a (11-20)-oriented Cd4ZnTe5 surface (R3m, no. 160) (4.5 Å thick film) was studied in r2SCAN meta-GGA, where its mean distance to the nearest neighbour equals 2.708 Å, its distance between the film's outermost nuclei equals 2.889 Å and its shortest distance between two atoms equals 2.570 Å.
A P atom occupying a Te lattice site (P_Te) in PtTe2 (P-3m1, no. 164) (1 out of 18) was studied in DFT (PBE), where its substitution energy equals 0.45 eV.
Within r2SCAN meta-GGA, Cd substituting for Ga in Ga2Al3Sb5 (C2) (1 in 6) is found to have a lattice constant a of 13.83 Å, a lattice constant b of 6.173 Å, a lattice constant c of 9.772 Å, a mean distance from the doped site to its 4 nearest neighbours of 2.777 Å and a change in volume per atom of 1.010 %.
The (110) surface of FeNi3B2 (Fmm2) (3.6 Å film) was studied in DFT-LDA (remark: not the ground state), where its density of states within about 0.2 eV of the Fermi level equals 0.860 states/eV per atom, its spin polarisation near the Fermi level equals -51.80 % and its largest spin moment on one atom equals 2.686 μB.
Within DFT (PBE), a (010)-oriented InGaPAs surface (Cm, no. 8) (8.1 Å thick film) is found to have an ionization potential of 5.04 eV.
AgCuIn4 (I422, no. 97) was studied in DFT (PBEsol), where its bulk modulus equals 71 GPa.
a (010)-oriented PtNiSi2 surface (Pmc21, no. 26) (11.7 Å thick film) was studied in DFT-LDA, where its density of states within about 0.2 eV of the Fermi level equals 0.514 states/eV per atom.
Sb3As4P (R3m, no. 160) was studied in DFT (PBE) (remark: doubtful: it includes the strain energy of another functional's geometry), where its energy of mixing from AsP and SbAs in the R3m structure equals 29.77 meV/atom.